compound, symmetry, case, theory, remark, CBM effective mass [m_0], experimental value
rhombohedral LaAlO3, R-3c, +3.6% shear strain between [1-100] and [11-20], DFT-PBEsol, -, 0.65, -
rhombohedral CdLaPS, "R-3m, no. 166", sheared by +5.4% between the [0001] and [1-100] axes, DFT-PBEsol, -, 0.21, -
cubic RhAuRb2F6, "Fm-3m, no. 225", -, TASK, -, 0.65, -
tetragonal Sc2AgLiSe4, "I-4, no. 82", -, HISS, -, 0.90, -
Pb2ZnGe2O7, P-421m, -, DFT-r2SCAN, -, 0.40, -
SrZrTeO6, P312, -, DFT-PBEsol, -, 0.55, -
orthorhombic CO2 (carbon dioxide), "Pbcn, no. 60", -, rVV10, -, 0.71, -
Rb5CuBiP, R3m, -, DFT-r2SCAN, -, 0.20, -
PbHgSe2, I-42d, -, DFT-r2SCAN, -, 0.49, -
GeSi5, P-3m1, +2% uniaxial strain along [0001], GLLB-SC, -, 0.28, -
trigonal ZrMo2O8 (zirconium molybdate), "P-3m1, no. 164", under an applied pressure of 6 GPa, rev-vdW-DF2, -, 0.86, -
trigonal Sc4SrCdO8, "P-31m, no. 162", -, DFT-r2SCAN, -, 0.55, -
rhombohedral SnPb3MgTe5, "R3m, no. 160", -, DFT-PBEsol, doubtful, 0.17, -
trigonal MnYCsCl6, "P-31m, no. 162", -, BLYP, doubtful, 4.24, -
4H-SiC, P63mc, +4.5% shear strain between [1-100] and [11-20], GFN1-xTB (tight binding), -, 0.55, "unstrained SiC (4H, P63mc): electron mass 0.4 m_e (per valley with 3 valleys, used for Richardson constant on (0001))"
hexagonal ZnS (zinc sulphide), "P6_3mc, no. 186", -, DFT-PBEsol, -, 0.17, ZnS (phase not stated): electron mass 0.28 m_e (300 K)